According to r2SCAN, Th₂RhB₁₀ (Pbam) has a permittivity at 633 nm (ε1) of 0.73 and a permittivity at 633 nm (ε2) of 12.

According to r2SCAN, YbCuAl2 (R-3m) has a permittivity at 633 nm (ε1) of -9.2 and a permittivity at 633 nm (ε2) of 16.

At the r2SCAN level, CaAu₃AlSn (C2/c) shows a permittivity at 633 nm (ε1) of -15 and a permittivity at 633 nm (ε2) of 21.

According to r2SCAN, CaAu8Ga2 (C2/m) has a permittivity at 633 nm (ε1) of -17 and a permittivity at 633 nm (ε2) of 21.